Simulation summary

At the HSE06 level, In₅AlPSb₅ (P1) shows a calculated maximum gap around the Fermi energy of 0.448 eV and a calculated gap between the highest occupied and lowest unoccupied levels of 0.448 eV.

According to HISS+SOC, the (112̄0) facet of BaSrF₂ (barium strontium fluoride) (R3̄m) (film 6.6 angstroms in thickness) (remark: doubtful: it includes the strain energy of another functional's geometry) has a surface energy σ of 0.4 J m-2.

According to rVV10, P substituting for Se (site 2 of 2) in NbSe2 (P63/mmc) (1 in 32) has a ΔE_sub of 1.2 eV.

At the r2SCAN level, Cu substituting for Fe in Fe3Ge (Pm-3m) (1 in 24) shows a N(E) within ~0.4 eV of EF of 0.465 states/eV per atom, a near-EF spin polarization of -13.59 %, a total magnetization of the cell of 60.39 μB and a maximum site-projected spin moment of 2.777 μB.